When trigonal Mg2Cd4Se5Te (No. 156) is calculated with vdW-DF, the effective mass of electrons is 0.10 mₑ.